Calculations on TaSnPt$_{2}$Te$_{8}$ [P2/m] (+1.5% biaxial strain in the (001) plane) with r2SCAN+D3(BJ) yield a cell parameter a of 5.987 angstrom, a length of lattice vector b of 8.327 angstrom, a unit cell dimension c of 6.829 angstrom, a ρ$_{calc}$ of 8.344 g/cm^3, an average nearest-neighbour interatomic distance of 2.756 angstrom and a shortest bond length from Sn to its first coordination sphere of 2.938 angstrom.

Calculations on SnGe [F-43m] with PBE yield a cell parameter a of 6.211 angstrom, a ρ$_{calc}$ of 5.305 g/cm^3, an average nearest-neighbour interatomic distance of 2.689 angstrom, a shortest bond length from Sn to its first coordination sphere of 2.689 angstrom and a longest Sn–neighbour distance in the first coordination sphere of 2.689 angstrom.

Calculations on In2GaAlSb4 [Pmm2] with PBE yield a cell parameter a of 4.545 angstrom, a length of lattice vector b of 9.089 angstrom, a unit cell dimension c of 6.434 angstrom, a ρ$_{calc}$ of 5.081 g/cm^3 and an average nearest-neighbour interatomic distance of 2.753 angstrom.

With r2SCAN, we obtain for rutile ruthenium(IV) oxide (-2.4% biaxial strain in the (001) plane) a cell parameter a of 4.375 angstrom, a unit cell dimension c of 3.167 angstrom, a ρ$_{calc}$ of 7.292 g/cm^3, an average nearest-neighbour interatomic distance of 1.904 angstrom, a shortest bond length from O to its first coordination sphere of 1.904 angstrom and a longest O–neighbour distance in the first coordination sphere of 1.980 angstrom. Measurements on unstrained RuO2 (P42/mnm) find a density of 7 g/cm³. Measurements on unstrained RuO2 (tetragonal, P42/mnm) find a = 4.51, c = 3.11 Å.

Calculations on Fe$_{6}$PtNi [P4/mmm] (-2% biaxial strain in the (001) plane) with PBEsol yield a cell parameter a of 3.819 angstrom, a unit cell dimension c of 6.453 angstrom, a ρ$_{calc}$ of 10.39 g/cm^3, an average nearest-neighbour interatomic distance of 2.472 angstrom, a shortest bond length from Fe to its first coordination sphere of 2.443 angstrom and a longest Fe–neighbour distance in the first coordination sphere of 3.226 angstrom.

Calculations on magnesium titanate [P4mm] with PBE+D3(BJ) yield a cell parameter a of 3.700 angstrom, a unit cell dimension c of 4.552 angstrom, a ρ$_{calc}$ of 3.202 g/cm^3 and an average nearest-neighbour interatomic distance of 1.881 angstrom. Measurements on MgTiO3 (R-3) find a density of 3.91 g/cm³ (298 K).

With PBEsol, we obtain for Hf$_{2}$ZrSiO$_{8}$ [I$\bar{4}$m2] (-0.75% biaxial strain in the (001) plane) a cell parameter a of 6.673 angstrom, a unit cell dimension c of 6.415 angstrom, a ρ$_{calc}$ of 7.026 g/cm^3, an average nearest-neighbour interatomic distance of 1.838 angstrom, a shortest bond length from O to its first coordination sphere of 1.655 angstrom and a lattice strain perpendicular to the (001) planes of 0.509 %.

With PBEsol, we obtain for Ti$_{5}$Ge$_{3}$ [P6$_{3}$/mcm] a cell parameter a of 7.496 angstrom, a unit cell dimension c of 5.149 angstrom, a ρ$_{calc}$ of 6.061 g/cm^3, an average nearest-neighbour interatomic distance of 2.568 angstrom, a shortest bond length from Ge to its first coordination sphere of 2.565 angstrom and a longest Ge–neighbour distance in the first coordination sphere of 3.058 angstrom. Experiment gives it a = 7.552, c = 5.234 Å (Mn5Si3 type (D8_8), X-ray diffraction).